First-principles data

Formula, Symmetry, Case, Method, Remark, Formation energy [eV], measured
ZrTiO4, Pmc21, "neutral O vacancy (next to 1 Ti and 2 Zr), 24-atom cell, from the pure elements", LDA, -, 6.05, -
GeSc2SeTe3, Imm2, "V_Se^0 center, 35-atom cell, from the pure elements", PBEsol, doubtful, 2.50, -
TiMoS2Se2, P3m1, "neutral S vacancy (next to 3 Ti), 24-atom cell, from the pure elements", rev-vdW-DF2, -, 2.12, -
diamond (carbon), -, "V_C^0 center, 32-atom cell, from the pure elements", PBE, -, 6.37, "C (graphite, P63/mmc): vacancy formation energy = 7 eV"
ordered CsCl0.5I0.5, R-3m, "Cl_i^0 center, 28-atom cell, from the pure elements", PBE, doubtful: it includes the strain energy of another functional's geometry, 0.83, -
Cu3Au-type MnNi3, -, "C_i^0 center, 32-atom cell, Ni-rich", PBEsol, doubtful: it includes the strain energy of another functional's geometry, -0.32, -
InAlO3, R3c, "V_Al^0 center, 40-atom cell, from the pure elements", SevenNet-l3i5 (machine-learned potential), -, 11.13, -
CuPt-ordered In0.5Ga0.5As, R3m, "V_As^0 center (next to 1 Ga and 3 In), 28-atom cell, from the pure elements", PBE, -, 1.99, -
ZrTiSi4, Amm2, "neutral Ti vacancy, 30-atom cell, from the pure elements", MACE-MPA-0 (machine-learned potential), -, 3.26, -
Li2RhPtGa4, R-3m, "V_Li^0 center, 32-atom cell, from the pure elements", PET-OMat-S (machine-learned potential), -, 0.59, -
ordered AlP0.75As0.25, R3m, "Al_P^0 center (site 1 of 3), 32-atom cell, from the pure elements", MACE-MPA-0 (machine-learned potential), -, 3.05, -
PtPdNi2, Pmmm, "Pd_Pt^0 center, 32-atom cell, from the pure elements", SevenNet-0 (machine-learned potential), -, 0.34, -